Relaxed structures from a DFT study of a free-standing 1.19 nm thick (0001) film of Co (P63/mmc); 6 atomic layers, with 9.6 O atoms/nm² adsorbed in an ordered layer on the top face

They can include metastable forms, forms that only their symmetry keeps from distorting, and reference structures, such as a clean host or a free molecule. Many lattices were held, and may come from another functional.

A film (12 Co and 1 O atoms, net moment 18.6 μB), relaxed in PBEsol:
13
Lattice="3.681 2.1252 0 -1.227 2.1252 0 0 0 24.9" pbc="T T F"
Co -0.026 1.429 7.539
Co 2.428 1.43 7.54
Co 1.202 0.722 9.465
Co 2.426 2.845 9.46
Co -0.024 1.431 11.469
Co 2.425 1.428 11.479
Co 1.2 0.721 13.436
Co 2.43 2.848 13.438
Co -0.016 1.436 15.439
Co 2.441 1.437 15.425
Co 1.165 0.7 17.381
Co 2.467 2.869 17.454
O 2.399 1.413 18.502

A film (12 Co and 1 O atoms, net moment 18.3 μB), relaxed in PBEsol:
13
Lattice="3.681 2.1252 0 -1.227 2.1252 0 0 0 24.9" pbc="T T F"
Co 0.031 1.454 7.566
Co 2.485 1.454 7.568
Co 1.258 0.746 9.491
Co 2.487 2.872 9.49
Co 0.032 1.455 11.496
Co 2.486 1.454 11.497
Co 1.263 0.749 13.469
Co 2.488 2.872 13.467
Co 2.494 1.459 15.434
Co 0.035 1.456 15.458
Co 1.301 0.771 17.418
Co 2.445 2.848 17.486
O 0.074 0.062 18.531
